First-principles data

N on O's site with added H near the interface of amorphous Al2O3 on bixbyite In2O3(001), 0.1 Å into the bixbyite In2O3 from interface 1
functional: DFT-HSE06
remark: one site in one model; the passivant doesn't stay bonded at the defect
net spin moment of the cell at charge +2: 0.00 μB

free-standing 2H-MoSe₂ monolayer with an adsorbed In atom
functional: DFT-HSE06
remark: such sites, shapes and spins missed their lab check
net spin magnetic moment (q = +1): 0.0 μB
In–Se bond length to the nearest neighbor (q = +1): 3.08 Å
Δz of In above the outermost atomic plane (q = +1): 2.39 Å
In Bader charge, charge state +1: 0.75 e
net spin magnetic moment (q = 0): 1 μB
In–Se bond length to the nearest neighbor (q = 0): 2.98 Å

V_Ga–3H near the a-Al₂O₃/a-InGaZnO₄ interface, 0.4 Å into the a-InGaZnO₄ from interface 1
functional: DFT-HSE06
remark: one site in one model
net spin moment of the cell at charge +2: 0.00 μB

Si dangling bond (Si_3≡Si•) with added F near the Si₂N₂O/Si(001) interface, at a depth of 1.0 Å in the Si from interface 2
functional: DFT-HSE06
remark: one site in one model
net spin moment of the cell at charge 0: 0.00 μB
shortest bond length of the F atom, to Si, charge state 0: 1.61 Å
Q(F) from IAO analysis, charge state 0: -0.53 e